DFT-LDA gives trigonal SbSeBr (P3m1) (P3m1 site ordering, fraction of unlike pairs = 38%) (remark: doubtful: it includes the strain energy of another functional's geometry) a relative energy vs. P63mc ordering of 3.567 meV/atom.